Computed values

* CuPtInPb (F-43m): PET-OMat-S (machine-learned potential) elastic constant C11 91.34 GPa, elastic constant C12 83.37 GPa, elastic constant C44 -4.46 GPa
* hexagonal Pd4GeSi (P-6m2): PET-OMat-S (machine-learned potential) elastic constant C11 199.4 GPa, elastic constant C12 217.9 GPa, elastic constant C13 120.6 GPa, elastic constant C33 176.4 GPa, elastic constant C44 45.10 GPa
* trigonal CaBe2Sb2 (P-3m1): PET-OMAD-S (machine-learned potential) elastic constant C11 112.9 GPa, elastic constant C12 32.03 GPa, elastic constant C13 34.25 GPa, elastic constant C33 92.49 GPa, elastic constant C44 -37.78 GPa
* TaNb2P3 (I4/mmm): PET-MAD-S 1.6 (machine-learned potential) elastic constant C11 249.3 GPa, elastic constant C12 157.2 GPa, elastic constant C13 96.58 GPa, elastic constant C33 180.7 GPa, elastic constant C44 -62.56 GPa
* cubic RePdAgIn (F-43m): MACE-MPA-0 (machine-learned potential) (remark: doubtful: the cell is unstable against strain in DFT) elastic constant C11 129.5 GPa, elastic constant C12 150.9 GPa, elastic constant C44 77.74 GPa
* tetragonal LiAlBr4 (P-4m2): PET-OMat-S+D3(BJ) (machine-learned potential) (remark: doubtful: the cell is unstable against strain in DFT) elastic constant C11 -27.59 GPa, elastic constant C12 125.5 GPa, elastic constant C13 23.72 GPa, elastic constant C33 39.05 GPa, elastic constant C44 -112.8 GPa
* tetragonal YTi2NbO8 (I-4): MACE-MPA-0 (machine-learned potential) elastic constant C11 270.3 GPa, elastic constant C12 196.9 GPa, elastic constant C13 108.3 GPa, elastic constant C33 191.8 GPa, elastic constant C44 -13.52 GPa
* hexagonal Al2NP (P-6m2): rev-vdW-DF2 (remark: doubtful: the cell is unstable against strain in DFT) elastic constant C11 177.2 GPa, elastic constant C12 202.7 GPa, elastic constant C13 29.57 GPa, elastic constant C33 44.76 GPa, elastic constant C44 12.41 GPa
* cubic FeCu2 (Fm-3m): PET-OMat-S (machine-learned potential) elastic constant C11 98.70 GPa, elastic constant C12 104.9 GPa, elastic constant C44 -9.26 GPa
* cubic CuAl (Pm-3m): MACE-MPA-0 (machine-learned potential) (remark: doubtful: the cell is unstable against strain in DFT) elastic constant C11 105.9 GPa, elastic constant C12 118.8 GPa, elastic constant C44 59.89 GPa
* ScInGe (F-43m), on the lattice of ScAuGe: PET-MAD-S 1.6 (machine-learned potential) elastic constant C11 57.74 GPa, elastic constant C12 139.6 GPa, elastic constant C44 -43.26 GPa
* trigonal LaY2ScO6 (P3m1): MACE-MPA-0 (machine-learned potential) elastic constant C11 160.9 GPa, elastic constant C12 183.1 GPa, elastic constant C13 97.63 GPa, elastic constant C33 163.7 GPa, elastic constant C44 60.21 GPa